Simulation summary

compound	space group	method	result
NaSrAs	Pnma	r2SCAN+rVV10	calculated lowest direct bandgap 1.59 eV
K2LiScH6	Fm-3m	HSE06+D3	calculated lowest direct bandgap 4.42 eV; ρ 1.75 g/cm^3; formation energy with respect to competing phases 84 meV per atom
K2Si2O5	C2/c	HSE	calculated lowest direct bandgap 5.96 eV
monoclinic SrC2	-	HSE	calculated lowest direct bandgap 3.83 eV
PbFCl-type CaHCl	-	HSE	calculated lowest direct bandgap 4.96 eV
AcSeI	P4/nmm	HSE	calculated lowest direct bandgap 3.14 eV
TlPdPS4	P4_2/mcm	HSE	calculated lowest direct bandgap 2.60 eV
Be2BrF3	Ima2	HSE	calculated lowest direct bandgap 6.89 eV
K6PdTe2	Immm	HSE	calculated lowest direct bandgap 1.73 eV
LaTeCl	P4/nmm	HSE06+D3	calculated lowest direct bandgap 1.04 eV; ρ 6.17 g/cm^3; formation energy with respect to competing phases -27 meV per atom
SrHF	F-43m	HSE	calculated lowest direct bandgap 6.01 eV
Sr2ScTaO6	I4/m	HSE	calculated lowest direct bandgap 5.11 eV; ρ 6.32 g/cm^3; formation energy with respect to competing phases -65 meV per atom